First-principles data

According to r2SCAN, rhombohedral Sc4Hf3ZrN8 (scandium hafnium zirconium nitride) [R-3m] has a lattice constant a of 6.388 Å and a lattice constant c of 15.66 Å.

According to PBEsol, tetragonal ZrTi2Pd4Sb4 (zirconium titanium palladium antimonide) [I-42m] has a volume of 21.3 Å³/atom.